[r2SCAN meta-GGA] AcSi2 (112) surface (I4_1/amd): E_surf = 0.73 J/m2
[r2SCAN meta-GGA] Y15Ag16InSe32 (1-11) surface (P1): E_surf = 0.55 J/m2
[r2SCAN meta-GGA] Cs12MnIr3F28 (Immm), (100) surface: E_surf = 0.21 J/m2
[r2SCAN meta-GGA] Ti5Ir3 (103) surface (P4/mmm): E_surf = 2.25 J/m2
[DFT (PBEsol)] perovskite CaMoO3 (110) surface (remark: perhaps lowered by a distortion): E_surf = 1.39 J/m2
[r2SCAN meta-GGA] Sr3Pd4As4 (102) surface (Pmmm): E_surf = 0.87 J/m2
[r2SCAN meta-GGA] D019 trititanium aluminide (20-21) surface: E_surf = 2.12 J/m2
[r2SCAN meta-GGA] Rh8Zn5B4 (150) surface (Cmmm): E_surf = 1.83 J/m2
[r2SCAN meta-GGA] Ta11VN12 (10-11) surface (R32): E_surf = 3.31 J/m2
[r2SCAN meta-GGA] MoSBr (111) surface (F-43m) (remark: may be polar): E_surf = 0.66 J/m2
[r2SCAN+rVV10] Ga7SbSe20 (001) surface (Cm): E_surf = 0.20 J/m2
[r2SCAN meta-GGA] Hf2ZrC2 (C2/m), (10-1) surface: E_surf = 2.03 J/m2
[r2SCAN meta-GGA] NaPt4Ga2 (221) surface (P4_2/mnm): E_surf = 1.27 J/m2
[r2SCAN meta-GGA] Fe8Zn (310) surface (I4/mmm): E_surf = 2.32 J/m2
[r2SCAN meta-GGA] anosovite-type tantalum(V) nitride (110) surface: E_surf = 1.24 J/m2
[r2SCAN meta-GGA] LaCu5Sn (101) surface (Pnma): E_surf = 1.32 J/m2
[r2SCAN meta-GGA] BaTi2O5 (C2), (010) surface: E_surf = 0.94 J/m2
[r2SCAN+rVV10] Ag2HgSe2 (20-1) surface (C2/m): E_surf = 0.31 J/m2
[r2SCAN meta-GGA] HfZn2Ge (111) surface (P4/mmm): E_surf = 1.10 J/m2
[DFT-LDA] G-phase Ti6Ni16Ge7 (331) surface, spin-unpolarized: E_surf = 2.29 J/m2
[r2SCAN meta-GGA] LaBiSe (110) surface (P4/nmm): E_surf = 0.56 J/m2
[DFT (PBEsol)] BaAl5 (30-31) surface (P6/mmm): E_surf = 0.90 J/m2
[r2SCAN meta-GGA] Ta2Nb2Pd (115) surface (Fmmm): E_surf = 2.31 J/m2
[DFT (PBEsol)] Ti8Si (C2/m), (001) surface: E_surf = 2.09 J/m2
[r2SCAN meta-GGA] Zr4CN (I41md), (110) surface: E_surf = 2.45 J/m2
[r2SCAN meta-GGA] CaPtZn (001) surface (Cmcm): E_surf = 0.97 J/m2
[r2SCAN+rVV10] ordered TiGe0.25Si1.75 (23-1) surface (P-1): E_surf = 1.79 J/m2
[r2SCAN meta-GGA] Nb3SnH (131) surface (Ama2): E_surf = 2.01 J/m2
[r2SCAN meta-GGA] Sr5Bi3O12 (P-1), (010) surface: E_surf = 0.95 J/m2
[DFT-LDA] Er3CuAl3Si2 (20-21) surface (P-62m): E_surf = 1.58 J/m2
[r2SCAN meta-GGA] HgBe26Se27 (110) surface (F-43m): E_surf = 0.51 J/m2
[r2SCAN meta-GGA] TiRu7O16 (010) surface (Immm): E_surf = 1.19 J/m2